DFT results

We ran DFT (r2SCAN) on Lu6Mg5Ge5O24 (space group I-42d) and found that its formation energy is -2.94 eV per atom.
We ran DFT (r2SCAN) on OsIr (space group P4/nmm, tetragonal) and found that its formation energy is 0.04 eV per atom.
We ran r2SCAN+rVV10 on a neutral Te vacancy ($\mathrm{V_{Te}}$) in Al$_2$GeTe$_2$ (space group P3m1, trigonal) and found that its change of the net moment by a vacancy is 0.00 μB.
When Mg$_4$As$_2$Se (space group Fd$\bar{3}$m, cubic) is calculated with hybrid DFT (HSE06), the calculated band gap is 1.17 eV.